Task: estimate the TASK on r2SCAN geometries result for GaP (F-43m) with Te on 1.56% of the P sites (3.9×10²⁰ cm⁻³) (periodic array of neutral dopants, at the undoped r2SCAN lattice, no spin-orbit coupling) (remark: not checked against measurements).
Answer: calculated band gap of the undoped host 2.368 eV

Task: estimate the DFT (r2SCAN) result for germanium-doped c-BN (F-43m) (Ge on 1.56% of N sites, 1.3×10²¹ Ge atoms per cm³) (neutral dopant in a 3m configuration, repeated periodically, cell clamped at the dopant-free r2SCAN lattice, SO coupling ignored) (remark: not checked against measurements).
Answer: calculated band gap of the undoped host 4.991 eV

Q: What does DFT (r2SCAN) give for GaSb (F-43m) with 6.25% of the Ga atoms replaced by Zn (1.1×10²¹ cm⁻³) (neutral dopants in a periodic supercell, lattice constants fixed at the undoped r2SCAN+rVV10 values, without SOC) (remark: not checked against measurements)?
A: The calculated band gap of the undoped host is 0.505 eV.

Task: estimate the r2SCAN on r2SCAN+rVV10 geometries result for 2H-WSe2 (P63/mmc) with Te on 2.08% of the Se sites (6.7×10²⁰ cm⁻³) (bulk layered crystal, periodic array of neutral dopants, at the undoped r2SCAN+rVV10 lattice, no spin-orbit coupling) (remark: not checked against measurements).
Answer: calculated band gap of the undoped host 1.136 eV and calculated gap between the doped cell's filled and empty bands (at the sampled k-points) 1.116 eV

Task: estimate the LAK on r2SCAN geometries result for Zn2SnO4 (P4122) with Cl at 1.56% of the O positions and a dopant density of 7.7×10^20 cm^-3 (periodic array of neutral dopants, site beside 3 Zn and 1 Sn, at the undoped r2SCAN lattice, no spin-orbit coupling) (remark: not checked against measurements).
Answer: calculated band gap of the undoped host 2.267 eV

Q: What does HSE06 on r2SCAN geometries give for Zn-site-doped ZnO (P63mc, [P]/([P]+[Zn]) = 2.78%, N_P = 1.2×10²¹ cm⁻³) (periodic array of neutral dopants, undoped r2SCAN lattice, site symmetry m, no SOC) (remark: not checked against measurements)?
A: The calculated band gap of the undoped host is 2.514 eV.

Q: What does TASK on r2SCAN geometries give for hexagonal AlN (P63mc) in which Te substitutes for 1.39% of the N (dopant concentration 6.7×10²⁰ cm⁻³) (periodic array of neutral dopants, undoped r2SCAN lattice, site symmetry m, no SOC) (remark: not checked against measurements)?
A: The calculated band gap of the undoped host is 5.874 eV.

Q: What does HSE06 on r2SCAN geometries give for P63mc GaN containing 2.7×10²¹ cm⁻³ of Pb_Ga substitutional defects (6.25% of Ga sites) (periodic charge-neutral doping, pristine r2SCAN lattice constants, SOC not included) (remark: not checked against measurements)?
A: The calculated band gap of the undoped host is 3.199 eV.

Q: What does LAK on r2SCAN geometries give for InP (space group F-43m) doped with 3.1×10²⁰ cm⁻³ As occupying 1.56% of the P sublattice (neutral dopants in a periodic supercell, lattice constants fixed at the undoped r2SCAN+rVV10 values, without SOC) (remark: not checked against measurements)?
A: The calculated band gap of the undoped host is 1.599 eV and the calculated gap between the doped cell's filled and empty bands (at the sampled k-points) is 1.590 eV.

Task: estimate the DFT (r2SCAN) result for the Ia-3 phase of In2O3 with rhenium incorporated at 3.12% of its indium sites (9.5×10²⁰ dopants per cm³) (charge-neutral periodic doping, site bonded to 6 oxygen atoms, cell fixed to the undoped r2SCAN lattice, dopant site symmetry -3, no spin-orbit interaction) (remark: not checked against measurements).
Answer: calculated band gap of the undoped host 1.647 eV

Q: What does LAK on r2SCAN geometries give for AlP (space group F-43m) doped with 7.6×10²⁰ cm⁻³ Si occupying 3.12% of the Al sublattice (periodic dopants in the neutral charge state, lattice vectors of the r2SCAN-relaxed undoped host, spin-orbit effects omitted) (remark: not checked against measurements)?
A: The calculated band gap of the undoped host is 2.399 eV.

Q: What does HSE06 on r2SCAN geometries give for AlN (P63mc) with Sn on 6.25% of the Al sites (3.0×10²¹ cm⁻³) (periodic array of neutral dopants, at the undoped r2SCAN lattice, no spin-orbit coupling) (remark: not checked against measurements)?
A: The calculated band gap of the undoped host is 5.584 eV and the calculated gap between the doped cell's filled and empty bands (at the sampled k-points) is 0.312 eV.